Ca2RhF8 (calcium rhodium fluoride) (No. 12); r2SCAN shifted to the HSE06 gap; refractive index n (λ → ∞): 1.63; optical permittivity ε_opt: 2.66; real refractive index (589 nm): 1.72; optical anisotropy Δn in the long-wavelength limit: 0.135; birefringence (λ = 589 nm): 0.315; energy at which direct absorption first reaches 1 per micrometre: 2.28 eV
K2MgWO2(PO4)2 (P41212); r2SCAN shifted to the HSE06 gap; refractive index n (λ → ∞): 1.69; optical permittivity ε_opt: 2.87; real refractive index (589 nm): 1.72; optical anisotropy Δn in the long-wavelength limit: 0.026; birefringence (λ = 589 nm): 0.028; Abbe number Vd: 36
Cs3Sm2HoTe6 (C2/m); r2SCAN+rVV10 shifted to the HSE06 gap; refractive index n (λ → ∞): 2.48; optical permittivity ε_opt: 6.14; real refractive index (589 nm): 2.79; optical anisotropy Δn in the long-wavelength limit: 0.121; birefringence (λ = 589 nm): 0.233; energy at which direct absorption first reaches 1 per micrometre: 2.71 eV
LaFeO3 (lanthanum iron oxide) (No. 99); r2SCAN+U shifted to the HSE06 gap; refractive index n (λ → ∞): 2.27; optical permittivity ε_opt: 5.13; real refractive index (589 nm): 2.35; optical anisotropy Δn in the long-wavelength limit: 0.008; birefringence (λ = 589 nm): 0.009; Abbe number Vd: 21
Cs2SrBrCl3 (No. 71); r2SCAN+rVV10 shifted to the HSE06 gap; refractive index n (λ → ∞): 1.59; optical permittivity ε_opt: 2.53; real refractive index (589 nm): 1.61; optical anisotropy Δn in the long-wavelength limit: 0.009; birefringence (λ = 589 nm): 0.010; Abbe number Vd: 44
BaLaS2F (No. 129); r2SCAN+rVV10 shifted to the HSE06 gap; refractive index n (λ → ∞): 2.18; optical permittivity ε_opt: 4.75; real refractive index (589 nm): 2.28; optical anisotropy Δn in the long-wavelength limit: 0.113; birefringence (λ = 589 nm): 0.146; energy at which direct absorption first reaches 1 per micrometre: 3.01 eV
NaCuCdS2 (sodium copper cadmium sulfide) (No. 156); r2SCAN shifted to the HSE06 gap; refractive index n (λ → ∞): 2.36; optical permittivity ε_opt: 5.57; real refractive index (589 nm): 2.40; optical anisotropy Δn in the long-wavelength limit: 0.148; birefringence (λ = 589 nm): 0.035; energy at which direct absorption first reaches 1 per micrometre: 1.25 eV
Pb2CeCl8 (lead cerium chloride) (No. 12); r2SCAN+rVV10 shifted to the HSE06 gap; refractive index n (λ → ∞): 2.04; optical permittivity ε_opt: 4.15; real refractive index (589 nm): 2.18; optical anisotropy Δn in the long-wavelength limit: 0.129; birefringence (λ = 589 nm): 0.164; energy at which direct absorption first reaches 1 per micrometre: 2.61 eV